Simulation summary

## low-density non-crystalline InGaZnO₄ (mass density 5.53 g/cm³), O atom (bonded to 2 In and 1 Zn; 3.54 Å from the defect) at an O vacancy (charge 0; the missing O was bonded to 1 Ga and 3 Zn; nearest metals Zn at 1.7 Å, Ga at 1.8 Å, Zn at 2.2 Å, Zn at 3.3 Å and Zn at 3.5 Å)
HSE06 on r2SCAN geometries results
remark: such values missed their lab check; a learned potential made the glass
electric quadrupole coupling constant C_Q of the O-17 nucleus: 5.10 MHz

## alpha-GeSe (Pnma, No. 62), Cl incorporated on the Se sublattice (ClSe), with the pure elements as reservoirs
r2SCAN+rVV10 with HSE06 band edges results
remark: not checked against measurements
formation energy (E_F = E_g/2): -0.15 eV
q minimizing the formation energy E_f(q) at E_F = E_g/2 above the VBM: 1 e

## interstitial Ru in porous organosilicate glass (SiCOH) (methyl:Si ratio 2:3), charge -1, Fermi level at mid-gap, mean over cells' lowest sites
PBEsol on r2SCAN geometries results
remark: not checked against measurements; the glass is a bond-switching model
dissolution energy relative to bulk Ru: 6.22 eV
formation energy with μ_Ru set to the energy of an isolated Ru atom: -1.54 eV

## wurtzite AlN, C–H defect pair (C_N–Hᵢ), charge +1, spin 1/2, about Cs symmetry, nucleus: Al with 3 N at 1.83 to 1.88 Å, 1 H at 1.97 Å and 1 C at 2.03 Å, 2.03 Å from the atom with the most spin, mean of 2 alike
r2SCAN on HSE06 geometries results
remark: the isotropic part lacks core polarization
²⁷Al isotropic hyperfine coupling constant: -17.3 MHz
²⁷Al dipolar hyperfine coupling b (A_∥ = a_iso + 2b): 3.09 MHz

## amorphous GaZnO_x (Ga/Zn = 1/1), O vacancy (charge +1; the missing O was bonded to 2 Ga and 1 Zn; nearest metals Ga at 1.8 Å, Zn at 2.0 Å, Ga at 2.7 Å, Ga at 3.5 Å and Ga at 3.6 Å)
r2SCAN meta-GGA results
remark: not checked against measurements; a learned potential made the glass; this form is never the stable one in HSE06
In, Ga and H hyperfine-induced ESR width (SD of the full spectrum about its centre): 106.8 mT
standard deviation of the full EPR spectrum due to In, Ga and H hyperfine splittings excluding the largest-contributing nucleus: 1.4 mT
fractional spin participation ratio in a supercell of approximately 160 atoms: 0.027

## clean β-Si₃N₄(0001) surface, O atom (in C2H3O; bonded to C, and to Si of the surface) of reacted acetic acid (split into C2H3O (on N and Si) and OH (on Si)), coverage 0.67 per nm²
r2SCAN ΔSCF on r2SCAN+rVV10 geometries results
remark: not checked against measurements; the surface is metastable, as it has a lower form; other products may be lower; less sure, as electrons probably drifted into a level that the hole pulls down
ΔBE(O 1s) vs. O bonded to C in AcOH(g): 0.79 eV
core-hole screening part of the O 1s CLS relative to O bonded to C in an isolated AcOH molecule: -1.93 eV

## isolated neutral Mn–Kr atom pair, lowest electronic state found, head-on collision, by centre-of-mass energy
scalar-relativistic PBE0 results
remark: not checked against measurements
r_min at 1000 eV: 0.569 Å
r_min at 3000 eV: 0.3931 Å

## H interstitial defect in amorphous Ga₂O₃, 180-atom sample no. 3
r2SCAN + transition-state theory results
remark: a learned potential made the glass; the activation energy is too high, to judge by measurements
lg(D / cm² s⁻¹) at 100 °C, Fermi level at E_C, with trapping at charge -1: -17.6
lg(D / cm² s⁻¹) at 200 °C, Fermi level at E_C, with trapping at charge -1: -14.1
lg(D / cm² s⁻¹) at 300 °C, Fermi level at E_C, with trapping at charge -1: -11.9
lg(D / cm² s⁻¹) at 400 °C, Fermi level at E_C, with trapping at charge -1: -10.4

## CoSi (P213), (310) surface, outer planes as cut: Si/Co/Co/Si at depths of 0.0/0.1/0.2/0.3 Å
optB88-vdW//rev-vdW-DF2 results
remark: not checked against measurements
surface energy per unit area: 2.06 J/m²

## gas-phase protolysis Pt(MeCp)(CH3)3 + HCOOH → Pt(HCOO)(CH3)3 + MeCpH, MeCpH: 1-methylcyclopentadiene
PBE0-D3(BJ)//ωB97X-D3(BJ) results
remark: the same calculation in ωB97M-V missed its lab check on activation energies
ΔH‡ (298 K, singlet path, vs. separated reactants): 58.4 kJ/mol

## Ge4Se3S (P-1), As on S's site, an ordered alloy
HSE06 hybrid DFT results
remark: may be too deep; not checked against measurements
acceptor level (0/-) above E_v: 0.13 eV
acceptor level (0/-) below E_c: 1.33 eV

## wurtzite GaN (P63mc), Sb on N's site, charge +2, spin 1, about C1 symmetry, nucleus: Sb with 4 Ga at 2.44 to 2.55 Å, part of the defect and with the most spin
HSE06 hybrid DFT results
remark: the ground state is unsure; the isotropic part lacks core polarization
isotropic ¹²¹Sb hyperfine coupling constant: -94.5 MHz
anisotropic ¹²¹Sb hyperfine constant b (A∥ = a + 2b): -212 MHz

## an isolated pair of neutral Ge and Tl atoms, lowest electronic state found, head-on collision, by centre-of-mass energy
scalar-relativistic MP2 results
remark: not checked against measurements
r_min at 300 eV: 0.932 Å

## m-ZrO₂(-111) hydroxylated with 4.5 bridging OH nm⁻², reaction O-H* + Hf(NO3)4 → O-Hf(NO3)3* + HNO3, 1.33 nm² cell
HSE06-D3(BJ)//r2SCAN+rVV10 results
remark: r2SCAN+rVV10 missed its lab check on barriers; a higher saddle may lie on the way; a lower path may exist; includes a rearrangement of the surface; the adsorbed molecule has a nearly broken bond; the saddle may be that of another motion
activation barrier from the adsorbed state: 1.78 eV

## amorphous phase of In-Ga-Zn-O with 4:2:3 cation stoichiometry, Ga atom (neighbours O at 1.82, 1.84 and 1.96 Å; H at 1.59 Å; nearest metal In at 3.20 Å; 1.59 Å from the defect) at an O vacancy holding two H (charge +2; as one H on metal and a hydroxyl; the missing O was bonded to 2 In and 2 Ga; nearest metals Ga at 1.8 Å, Ga at 2.2 Å, In at 2.4 Å, In at 2.5 Å and Zn at 3.5 Å)
r2SCAN meta-GGA results
remark: not checked against measurements; a learned potential made the glass; without the cell's charged background, about 0.2 eV higher per unit of positive charge; with the core hole its sign may differ
Ga 1s binding energy shift without final-state effects, relative to the Ga average in the defect-free film: 0.75 eV
Ga 1s binding energy shift in the initial-state approximation, relative to the same atom without the defect: 0.61 eV

## amorphous phase of In-Ga-Zn-O with 2:1:1 cation stoichiometry, Ga atom (bonded to 4 O at 1.80 to 1.89 Å), defect-free, quenched sample 3
r2SCAN meta-GGA results
remark: such values missed their lab check; a learned potential made the glass
gallium-71 quadrupolar coupling C_Q: 18.5 MHz
quadrupolar asymmetry parameter η_Q: 0.89

## elementary step CH₂C(CH₂)CHO* + O* → CH₂C(CH₂)CO* + OH* on Ru(10-11)
rev-vdW-DF2 results
remark: this method missed its lab check
E_a relative to separately adsorbed reactants: 1.50 eV

## Al vacancy on Al-terminated D513 Cu2Al3(0001), top atoms shifted to the lowest form found in the cut's own cell
DFT (PBEsol) results
remark: the same calculation in r2SCAN missed its lab check on pure metals' adatoms; this form of the face wouldn't be stable in equilibrium
migration activation energy: 0.71 eV
diffusion activation energy including the defect formation energy, for the stoichiometric crystal at 300 °C: 1.77 eV

## decomposition of surface-bound AlF₃ to surface-bound AlF₂ and fluorine adatom on Mo(111)
optB88-vdW//rev-vdW-DF2 results
remark: the same calculation in rev-vdW-DF2 missed its lab check
activation energy from the adsorbed reactant: 0.89 eV
apparent activation energy relative to the gas-phase reactant: -2.31 eV

## the reaction CCHCHC* → 2 CHC* on Al/Ni-terminated NiAl(110)
optB88-vdW//rev-vdW-DF2 results
remark: not checked against measurements
Δ_rE for separately adsorbed species: 0.31 eV

## clean (110)-oriented RuAl surface, Zr atom (bonded to 4 N, and to Al of the surface) of intact adsorbed Zr(NMe2)4, coverage 1.00 per nm²
RPBE ΔSCF on r2SCAN+rVV10 geometries results
remark: not checked against measurements; less sure for a transition metal in a compound
core-level Zr 3d5/2 binding-energy shift (relative to Zr bonded to 4 N in gaseous Zr(NMe2)4, after adding the adsorbate-free surface's work function): -0.54 eV

## gaseous Rh(iPr-amd), name: (N,N'-diisopropylacetamidinato)rhodium
ωB97X-D3(BJ) results
remark: a ground state's spin is unsure
Hirshfeld partial charge on rhodium: 0.13 e
Hirshfeld charge on the N,N'-diisopropylacetamidinato ligand: -0.13 e

## tetragonal (P42/nmc) Hf0.75Zr0.25O2 with La on 6.25% of the cation sites and compensating vacancies on 1.56% of the O sites, stress-free, one quasi-random Hf23Zr7La2O63 cell
r2SCAN+rVV10 results
remark: the tetragonal cell is distorted, and is tetragonal only on average; the cell is held, and may deform if free; the atoms moved further after the cell was relaxed, which leaves some stress
mean Born charge of lanthanum: 4.22 e
mean Born charge of hafnium: 5.22 e
mean Born charge of zirconium: 5.40 e
mean Born charge of oxygen: -2.64 e

## adsorbate-free Cu(111), Cl atom (in ClH2Si; bonded to Si) of the adsorbed product of the step SiH2Cl2 → SiH2Cl* + Cl*, coverage 1.14 per nm²
r2SCAN on r2SCAN+rVV10 geometries results
remark: the product may have lower forms
ground-state QTAIM charge of Cl: -0.74 e
q_Bader(Cl) with the core hole (hole charge included): -0.08 e
Bader electrons gained by the adsorbate upon core-hole creation (overestimates the charge transfer): 0.65